## Al2GaLa2Ge (P-6m2, #187)
TM results
remark: doubtful: it includes the strain energy of another functional's geometry
formation energy per atom: -0.7 eV per atom

## AlIr8 (I4/mmm, #139)
PET-OMat-S (machine-learned potential) results
formation energy per atom: -0.1 eV per atom

## quaternary Heusler MnRhCoSn (F-43m)
MS-B86bl results
remark: doubtful: it includes the strain energy of another functional's geometry
formation energy per atom: -0.4 eV per atom

## NiVSi (Pnma, #62)
r²SCAN results
formation energy per atom: -0.6 eV per atom